We ran r²SCAN on F in an interstitial position neighboring a La substitutional on Zr in monoclinic ZrO2 (charge -2, atom: F with 3 Zr at 2.25 to 2.81 Å, 8 O at 2.38 to 2.87 Å and 1 La at 2.48 Å, part of the defect) and found that its ground-state q_Bader(F) is -0.81 e.
We ran r2SCAN on r2SCAN+rVV10 geometries on an F atom (in F4S, which has no bond to the surface; bonded to S; accepting an H bond from N; one of 2 alike) of reacted SF6 (split into F4S (with no bond to the surface) and 2 × F (on Si)) on Si(100)-(2×1), with one NH2 and one H on each dimer, and every NH2 on the same side of the row (coverage 0.85 per nm²) (remark: other products may be lower) and found that its ground-state partial charge on F from Bader analysis is -0.66 e, its final-state Bader charge of F, including the core-hole charge is 0.04 e and its increase in the adsorbate's Bader electron population with the core hole (an overestimate of the charge transfer) is 0.19.
When a Sn substitutional on Ga neighboring a F substitutional on O in beta-Ga2O3 in C2/m (charge 0, on the O site with 3 Ga at 1.84 to 1.94 Å and the Ga site with 6 O at 1.94 to 2.07 Å, atom: F with 2 Ga at 1.90 to 2.02 Å and 2 O at 2.45 to 2.47 Å, part of the defect) is calculated with r²SCAN, the ground-state q_Bader(F) is -0.81 e.
We ran r2SCAN on r2SCAN+rVV10 geometries on an F atom (bonded to Si) of intact adsorbed SiF4 on clean m-HfO2(001) (coverage 0.95 per nm²) (remark: the surface is metastable, as it has a lower form; at best metastable, as a reacted form is lower; a bond of the surface opens) and found that its ground-state partial charge on F from Bader analysis is -0.81 e, its final-state Bader charge of F, including the core-hole charge is 0.02 e and its increase in the adsorbate's Bader electron population with the core hole (an overestimate of the charge transfer) is 0.16.